Task: estimate the B2GP-PLYP-D3(BJ)//ωB97X-D3(BJ) result for gaseous Te(OMe)⁺ (triplet, cation of: methoxotellurium) (remark: the singlet is spin-contaminated, so the true gap is probably about twice this).
Answer: ΔE(triplet → singlet) excluding zero-point energy 0.30 eV

Q: What does r²SCAN-D4//ωB97X-D3(BJ) give for gaseous FeF(CO)2⁻ (triplet, anion of: dicarbonylfluoroiron) (remark: the singlet is spin-contaminated, so the true gap may differ much)?
A: The ΔE(triplet → singlet) excluding zero-point energy is 0.29 eV.

Q: What does r²SCAN-D4//ωB97X-D3(BJ) give for gaseous NiCpH (name: (cyclopentadienyl)hydridonickel) (remark: the singlet is spin-contaminated, so the true gap is probably about twice this)?
A: The ΔE(triplet → singlet) excluding zero-point energy is 0.33 eV.

Task: estimate the r²SCAN-D4//ωB97X-D3(BJ) result for gaseous Zr(NH2)⁺ (triplet, cation of: amidozirconium) (remark: the singlet is spin-contaminated, so the true gap is probably about twice this).
Answer: ΔE(triplet → singlet) excluding zero-point energy 0.24 eV

Q: What does ωB97M-V//ωB97X-D3(BJ) give for gaseous Rh(CO)⁺ (triplet, cation of: carbonylrhodium) (remark: the singlet is spin-contaminated, so the true gap is probably about twice this)?
A: The ΔE(triplet → singlet) excluding zero-point energy is 0.25 eV.

Q: What does B2GP-PLYP-D3(BJ)//ωB97X-D3(BJ) give for gaseous MoH2F3⁻ (triplet, anion of: trifluorodihydridomolybdenum) (remark: the singlet is spin-contaminated, so the true gap may differ much)?
A: The ΔE(triplet → singlet) excluding zero-point energy is 0.22 eV.

Q: What does ωB97M-V//ωB97X-D3(BJ) give for gaseous MoH2F2 (name: difluorodihydridomolybdenum) (remark: the singlet is spin-contaminated, so the true gap may differ much; a ground state's spin is unsure)?
A: The ΔE(triplet → singlet) excluding zero-point energy is 0.12 eV.

Task: estimate the ωB97M-V//ωB97X-D3(BJ) result for gaseous IrF (name: iridium monofluoride) (remark: the singlet is spin-contaminated, so the true gap is probably about twice this).
Answer: ΔE(triplet → singlet) excluding zero-point energy 0.34 eV